Computed values

Formula  Space group  Functional  Calculated VBM–CBM gap [eV]  observed
wurtzite ZnS  P63mc  PBE0  4.14  band gap = 3.91 eV (2H, 2 K, gap at Gamma)